PBEsol ΔSCF on r2SCAN+rVV10 geometries gives a surface Ti atom (bonded to 6 O; 1.4 Å below the adsorbate-free surface's top heavy atom) beside intact adsorbed HfCl4 on hydroxylated (001) surface of anatase TiO2 with 4.7 terminal OH groups per nm² (coverage 0.78 per nm²) (remark: its lab check passed, but had no case like this; the real surface's full reconstruction is left out; less sure for a transition metal in a compound) a Ti 2p3/2 BE shift from the substrate signal of -0.37 eV.